DFT results

Crystal, Space group, Case, Functional, Remark, Result
CdZn5S5Se, No. 146, -, hybrid DFT (HSE06), -, calculated largest gap near E_F 2.919 eV; calculated gap between the highest occupied and lowest unoccupied levels 2.919 eV
MgTi2Pd9, P4/mmm, "neutral Pd-on-Mg antisite, 48-atom cell", DFT (r2SCAN), -, average nearest-neighbor outward relaxation at the defect site -0.004 Å; maximum host-atom displacement 0.023 Å
Cu2ZnO3, No. 59, "(100) face, 3.9 Å thick", r²SCAN+rVV10, -, surface energy per unit area 1.3 J m⁻²
Ru2PtGa4, I4/mmm, "Ir substituting for Pt, 1 in 4", DFT-PBEsol, -, D(E) averaged from about 0.4 eV below to about 0.4 eV above E_F 0.377 states/eV per atom
Mg2Zr2PdAuIn2, No. 115, -, PBEsol+DMFT, -, largest screened d-shell local moment in the paramagnetic phase 0.000 Bohr magnetons; max. instantaneous d moment 0.702 Bohr magnetons; quasiparticle mass renormalization 1.004
Au7Ag5, No. 12, -, hybrid DFT (HSE06), -, D(E) averaged from about 0.4 eV below to about 0.4 eV above E_F 0.229 states/eV per atom
Ti5CN4, No. 139, -, PET-MAD-S 1.6 (machine-learned potential), -, bulk elastic modulus 249 GPa
cobalt tellurite, No. 62, -, DFT-PBEsol, not the ground state, shear modulus (VRH average) 53.21 GPa; VRH-averaged elastic modulus E 137.9 GPa; maximum spin magnetic moment on a single atom 2.491 Bohr magnetons; ν_VRH 0.295; longitudinal acoustic velocity (polycrystalline average) 5.199 km/s; polycrystalline transverse sound velocity 2.801 km/s